Calculated properties

AuInTe2, nanosheet by PBEsol => ionisation energy 5.54 eV